[DFT-PBEsol] ordered InAs0.4Sb0.6 in Cm: Debye temperature from elastic wave velocities = 208.6 K
[DFT (r2SCAN)] MgP2 in Pna21: Debye temperature from elastic wave velocities = 408.0 K
[DFT-PBEsol] Ca6Pt5Au in Immm: Debye temperature from elastic wave velocities = 223.2 K
[hybrid DFT (HSE06)] InAl3P3As in Pm: Debye temperature from elastic wave velocities = 425.1 K
[DFT (r2SCAN)] YLuGe2O7 in C2: Debye temperature from elastic wave velocities = 419.1 K
[DFT-PBEsol] RbCdInIBr5 in P1: Debye temperature from elastic wave velocities = 102.0 K
[HSEsol] ordered W1.5Mo1.5Al in Pmm2: Debye temperature from elastic wave velocities = 471.3 K
[MACE-MPA-0 (machine-learned potential)] Al5P4As in Cm: Debye temperature from elastic wave velocities = 488.3 K
[DFT-PBEsol] TaAu5 in Amm2: Debye temperature from elastic wave velocities = 194.9 K
[hybrid DFT (HSE06)] Cs2CaZn2Se2S2 in C2/m: Debye temperature from elastic wave velocities = 212.5 K
[DFT-PBEsol] SrPtO3 in Cmcm: Debye temperature from elastic wave velocities = 412.3 K
[DFT-PBEsol] Rh2CuAl8 in C2/m: Debye temperature from elastic wave velocities = 446.0 K
[DFT-PBEsol] Ti4CN3 in P2/c: Debye temperature from elastic wave velocities = 958.8 K
[DFT-PBEsol] Hf2ZrIrAu2Al3 in Amm2: Debye temperature from elastic wave velocities = 320.8 K
[DFT-PBEsol] Nb2CoSi2 in C2/m: Debye temperature from elastic wave velocities = 553.4 K
[optPBE-vdW] MgCu2SiS2TeSe in Cm: Debye temperature from elastic wave velocities = 281.8 K